- CsCl-type SiRu (#221), +1.6% (001) biaxial strain: DFT (PBEsol) (remark: without LO-TO splitting) highest-frequency Γ mode without LO–TO splitting 221 cm^-1
- hcp Mg (P63/mmc), -1.5% biaxial strain in the (10-10) plane: r2SCAN meta-GGA (remark: without LO-TO splitting) highest-frequency Γ mode without LO–TO splitting 286 cm^-1 [expt.: unstrained Mg (hcp, P63/mmc): highest zone-centre phonon = 7.23 THz (290 K, Γ3+ mode, from force-constant fit to measured phonon data)]
- TiNbSi₂ (#65), -1.2% (001) biaxial strain: DFT (PBEsol) (remark: without LO-TO splitting) highest-frequency Γ mode without LO–TO splitting 383 cm^-1
- B₂NP (#187): rev-vdW-DF2 (remark: without LO-TO splitting) highest-frequency Γ mode without LO–TO splitting 1340 cm^-1